Crystal & Symmetry & Theory & Remark & Result \\
\hline
hexagonal K$_5$Au$_3$Hf$_4$O$_{12}$ & #189 & DFT (r2SCAN) & - & volumetric mass density 7.60 g/cm^3; energy above the lowest-energy combination of other phases 47 meV atom⁻¹; cohesion energy 5.54 eV/atom \\
tetragonal Ta$_9$S & #129 & r2SCAN+D4 & - & energy cost of exfoliation per unit area (ΔE$_{exf}$) 31.9 meV/Å^2; exfoliation energy excluding the vdW contribution 12.7 meV/Å^2 \\
monoclinic TiSbTe$_4$ & #8 & r2SCAN+D4 & - & net magnetic moment μ 0.00 μB/atom \\
(001)-oriented monoclinic Cs$_2$KB$_6$O$_{10}$Br surface & #8 & DFT (r2SCAN) & may be polar & γ$_{surf}$ 0.43 J/m2 \\
rhombohedral MoGa$_6$Al$_7$Sb$_6$As$_7$P & #146 & r2SCAN+rVV10 & the magnetic order is undecided & largest atomic magnetic moment 1.77 Bohr magnetons; magnetisation μ$_{0M}$ 0.05 T; absolute spin polarisation at the Fermi level 100 %; FM stabilisation energy against the most favourable competing order 3.2 meV per magnetic atom \\
tetragonal hafnium diantimonide & #129 & r2SCAN+rVV10 & - & volumetric mass density 9.77 g/cm^3; energy above the lowest-energy combination of other phases 68 meV atom⁻¹; cohesion energy 4.52 eV/atom; electronic density of states at the Fermi level N(E$_F$) 0.37 per eV per atom \\
monoclinic Cd$_2$O(O$_2$) & #14 & G0W0 with spin-orbit coupling & - & calculated energy band gap 1.97 eV \\
trigonal Pd$_2$Pt$_4$Te$_{11}$ & #164 & r2SCAN+rVV10 & - & E$_{form}$ -0.32 eV/atom \\
cubic Mg$_4$As$_2$Se & #227 & hybrid DFT (HSE06) & - & calculated smallest valence-to-conduction band separation at the same k-point 1.17 eV; calculated E$_g$^SOC 1.09 eV \\
HfSc$_{22}$EuTe$_{12}$S$_{24}$ & Pmm2 & r2SCANh & the magnetic order is undecided & largest atomic magnetic moment 6.74 Bohr magnetons; magnetisation μ$_{0M}$ 0.05 T \\
monoclinic Tl$_2$CuAsO$_4$ & #4 & hybrid DFT (HSE06) & - & calculated smallest valence-to-conduction band separation at the same k-point 3.27 eV \\
(013)-oriented orthorhombic Ni$_5$Pt$_3$ surface & #71 & DFT (r2SCAN) & - & γ$_{surf}$ 2.16 J/m2 \\